Calculated properties

formula  case  functional  remark  number of broken bonds remaining in the slab
Si(100)-(2×1), with one Cl on each dimer atom  one impact of a neutral 5 eV H atom, incident along the normal, on a line that passes 1.91 Å from Si 1.2 Å below the top and 0.14 Å from Si 2.5 Å below the top, slab at 0 K  r²SCAN molecular dynamics  not checked against measurements; one trajectory, not a mean  0.00
bare Mo(110)  one impact of a neutral 5 eV H atom, incident along the normal, aimed at a point 0.1 Å from the highest Mo atom, on a line that passes 0.10 Å from Mo at the top and 1.47 Å from Mo 2.1 Å below the top, slab at 0 K  r²SCAN molecular dynamics  not checked against measurements; one trajectory, not a mean; leaves out the loss to the electrons, which may be larger  0.00
uncovered Cu(111) substrate  one impact of a neutral 15 eV Ar atom, arriving at 90° to the surface plane, directed at a point 0.1 Å from the highest copper atom, line of approach 0.10 Å from top Cu and 1.36 Å from Cu 2.1 Å down from the top, target at 0 K  RPBE molecular dynamics  not checked against measurements; one trajectory, not a mean  0.00
graphite(0001) slab  one impact of a neutral 14 eV Ar atom, θi = 60° from the normal, impact parameters b1 = 1.38 Å and b2 = 1.31 Å (both top-layer C), Ts = 0 K  r²SCAN molecular dynamics  not checked against measurements; one trajectory, not a mean  0.00
uncovered Pt(111) substrate  one impact of a neutral 14.3 eV Xe atom, θi = 45° from the normal, impact parameters b1 = 1.40 Å and b2 = 1.12 Å (both top-layer Pt), Ts = 0 K  r²SCAN molecular dynamics  not checked against measurements; one trajectory, not a mean  0.00
uncovered W(110) substrate  one impact of a neutral 25 eV Ar atom, incident along the normal, on a line that passes 1.57 Å from W at the top and 1.69 Å from W at the top, slab at 0 K  r²SCAN molecular dynamics  not checked against measurements; one trajectory, not a mean  0.00